BaSb (space group P-62m)
functional: DFT (r2SCAN)
shear modulus: 15 GPa
Young's modulus: 39 GPa

barium copper germanide BaCuGe (space group P-6m2, #187)
functional: DFT (r2SCAN)
shear modulus: 20 GPa
Young's modulus: 53 GPa

Nb-Fe-Ir compound Nb2Fe3Ir (space group P6_3/mmc, #194)
functional: DFT (r2SCAN)
shear modulus: 81 GPa
Young's modulus: 214 GPa

titanium gallium carbide Ti3GaC (space group Cmcm, #63)
functional: DFT (r2SCAN)
shear modulus: 115 GPa
Young's modulus: 278 GPa

cobalt vanadium oxide Co2V2O7 (space group P2_1/c, #14)
functional: DFT (r2SCAN)
shear modulus: 52 GPa
Young's modulus: 135 GPa

ZrSnSe4 (space group P-3m1)
functional: DFT (r2SCAN)
shear modulus: 16 GPa
Young's modulus: 40 GPa

strontium platinum nitride Sr2PtN2 (space group I4/mmm, #139)
functional: r2SCAN+rVV10
shear modulus: 45 GPa
Young's modulus: 114 GPa

barium indium antimonide Ba2In2Sb3 (space group C2/m, #12)
functional: DFT (r2SCAN)
shear modulus: 13 GPa
Young's modulus: 34 GPa

IrSbS (space group Pca21)
functional: r2SCAN+rVV10
shear modulus: 100 GPa
Young's modulus: 248 GPa

barium indium oxide Ba4In2O (space group I4_1/amd, #141)
functional: DFT (r2SCAN)
shear modulus: 18 GPa
Young's modulus: 45 GPa

TiNb5C6 (space group C2/m)
functional: DFT (r2SCAN)
shear modulus: 214 GPa
Young's modulus: 519 GPa

Mg6Cd3In (space group P21/m)
functional: DFT (r2SCAN)
shear modulus: 17 GPa
Young's modulus: 44 GPa